Computed values

[r2SCAN ΔSCF] beta-Ga₂O₃ in C2/m, defect pair of O-site F and Ga-site Ca (F_O–Ca_Ga), charge 0, on the O site with 3 Ga at 1.84 to 1.94 Å and the Ga site with 6 O at 1.94 to 2.07 Å, atom: Ca with 5 O at 2.15 to 2.31 Å and 1 F at 2.25 Å, part of the defect (remark: such values missed their lab check, which had only other elements): Ca 2p core-level binding energy shift relative to substitutional Ca on the Ga site in charge state -1 = 0.86 eV, initial-state component of the Ca 2p XPS chemical shift, referenced to calcium substituting for gallium in the -1 charge state = 0.81 eV, final-state relaxation contribution to the Ca 2p BE shift (reference: Ca on the Ga sublattice at charge -1) = 0.05 eV